Compound; Case; Theory; Remark; ¹⁷O C_Q [MHz]; η (EFG)
amorphous InGaZnO₄ generated with a cooling rate of 3 K/ps; "O atom (bonded to 3 In and 1 Ga; 3.81 Å from the defect) at an O vacancy holding one H (charge -1; as H on metal; the missing O was bonded to 3 Ga; nearest metals Ga at 1.9 Å, Ga at 2.4 Å, Ga at 2.5 Å, Ga at 2.7 Å and Zn at 3.4 Å)"; r2SCAN; "such values missed their lab check; a learned potential made the glass; it may ionize in a larger cell; metals trap two of the electrons, and in HSE06 such forms are almost never as stable as charge +1; the sign means little, as η is near 1"; -2.91; 0.94